{"compound": "half-Heusler MnNiAs", "method": "DFT (PBEsol)", "DOS near EF (about ±0.2 eV) [states/eV per atom]": 0.277, "mean Fermi velocity ⟨vF⟩ [10⁵ m/s]": 6.430, "electron spin polarization in an energy window around EF [%]": 99.39, "largest on-site spin moment [Bohr magnetons]": 3.591}
{"compound": "lithium arsenide (Li₃As)", "space_group": "Fm3̄m", "system": "neutral missing As atom, 64 atoms/cell", "method": "DFT (PBE)", "avg. 1NN radial relaxation around the defect (+ outward, − inward) [Å]": -0.004, "largest displacement magnitude among host-lattice atoms [Å]": 0.169}